Simulation summary

Crystal & System & Functional & Result \\
\hline
monoclinic (P21/c) Hf0.5Zr0.5O2 with Ge on 3.12% of the cation sites and Ce on 3.12% of the cation sites & stress-free, one quasi-random Hf15Zr15GeCeO64 cell & r2SCAN+rVV10 & average Born effective charge of Ge 4.45 e; average Born effective charge of Hf 5.19 e; average Born effective charge of Zr 5.27 e; average Born effective charge of Ce 5.44 e; average Born effective charge of O -2.60 e \\
polar orthorhombic (Pca21) Hf0.75Zr0.25O2 with Ge on 6.25% of the cation sites & stress-free, one quasi-random Hf23Zr7Ge2O64 cell & r2SCAN+rVV10 & average Born effective charge of Ge 4.41 e; average Born effective charge of Hf 5.21 e; average Born effective charge of Zr 5.29 e; average Born effective charge of O -2.59 e \\